Calculated properties

bare Ru(0001) versus amorphous HfO2 with 6.7 OH per nm², initial uptake of HfCl4 after the inhibitor thiophene (100 Pa; a full layer wherever it stays), precursor at 10 Pa by transition-state theory on optB88-vdW//r2SCAN+rVV10 (no better than guessing on published processes) (remark: r2SCAN+rVV10 missed its lab check on sticking probabilities; first steps on ideal surfaces, not a film's selectivity; one patch of a glass that a learned potential made; the limits are for a further step that takes 1 s or no time; this approach missed its lab check on selectivity; uptake on HfO2 may be too high; uptake on Ru(0001) is rough) -> lower limit of log10 of the uptake rate on Ru(0001) over that on HfO2 (150 °C) -8.7, lower limit of log10 of the uptake rate on Ru(0001) over that on HfO2 (250 °C) -10.3, lower limit of log10 of the uptake rate on Ru(0001) over that on HfO2 (350 °C) -11.3, upper limit of log10 of the uptake rate on Ru(0001) over that on HfO2 (150 °C) 0.0, upper limit of log10 of the uptake rate on Ru(0001) over that on HfO2 (250 °C) -0.1, upper limit of log10 of the uptake rate on Ru(0001) over that on HfO2 (350 °C) -0.3